Calculated properties

α-cristobalite SiO2(101) surface with 4.9 single silanol groups per nm², gain peak (mostly the Se-H stretch of SeH bonded to Hf) in the infrared difference spectrum (after less before, reacting groups only, field normal to the surface, 20 cm-1 line width) of the step O-HfCl3* + H2Se → O-HfCl2(SeH)* + HCl (earlier: HfCl4 binds at O-H and loses Cl as HCl), slab model with a cell area of 1.6 nm² by r2SCAN+rVV10 (remark: not checked against measurements; the product may have lower forms) -> IR intensity gain per cell, expressed as a single line of equal peak height 2.4 km/mol
Ge(100)-(2×1), with one H on each dimer atom, gain peak (mostly the C-H stretch of CH3 bonded to N; the higher in wavenumber of 2 such) in the infrared difference spectrum (after less before, reacting groups only, field normal to the surface, 20 cm-1 line width) of the step Ge-H* + Hf(NEtMe)4 → Ge-NEtMe* + HfH(NEtMe)3, 1.3 nm² cell by r2SCAN+rVV10 (remark: not checked against measurements; the product may have lower forms) -> IR intensity gain per cell, expressed as a single line of equal peak height 23 km/mol
pristine Ru(0001), gain peak (mostly the C-O stretch of CO bonded to W; the higher in wavenumber of 2 such) in the infrared difference spectrum (after less before, reacting groups only, field normal to the surface, 20 cm-1 line width) of the step W(CO)5* → W(CO)4* + CO* (earlier: W(CO)6 dissociates at its bond to CO), slab model with a cell area of 1.0 nm² by r2SCAN+rVV10 (remark: not checked against measurements; the product may have lower forms) -> IR intensity gain per cell, expressed as a single line of equal peak height 240 km/mol